Simulation summary

Formula & Case & Functional & Remark & Electron affinity (EA) [eV] \\
\hline
W$_2$MoS$_4$Se$_2$ & 2D sheet & DFT-r2SCAN & doubtful & 4.1 \\
Ge$_2$SiP$_3$ & 2D sheet, +1.5% biaxial strain in its plane & PBE+D3(BJ) & - & 4.1 \\
MoTe2 & sheet & DFT (LDA) & - & 3.9 \\
Sn2GeSe6 & sheet, +3% biaxial strain in its plane & DFT-PBE & - & 5.8 \\
SnCdSe$_2$ & 2D sheet, +1.5% uniaxial strain along a shortest lattice vector & DFT-PBEsol & doubtful & 4.1 \\
W$_2$Se$_3$Te & 2D sheet, +3.2% biaxial strain in its plane & DFT-HSE06 & doubtful & 3.7 \\
AsCl$_3$ & 2D sheet & DFT-PBE & - & 4.3 \\
GeSb$_2$Se$_4$ & 2D sheet & DFT-HSE06 & doubtful & 4.6 \\
WMoSe4 & sheet & LAK & - & 3.6 \\
LiGaCl$_4$ & 2D sheet & DFT-r2SCAN & - & 4.4 \\
HfSSe & 2D sheet & rSCAN & doubtful & 5.0 \\
Bi$_3$SbS$_6$ & 2D sheet & HSE06@PBE & doubtful & 5.1 \\